Simulation summary

- dissociative ionization of gaseous Rh(C2H4) by electron impact yielding Rh⁺ + C2H4 + 2 e⁻: B2GP-PLYP-D3(BJ)//ωB97X-D3(BJ) (remark: not checked against measurements; an atom's spin-orbit lowering may be too small) thermochemical threshold energy at 0 K 9.27 eV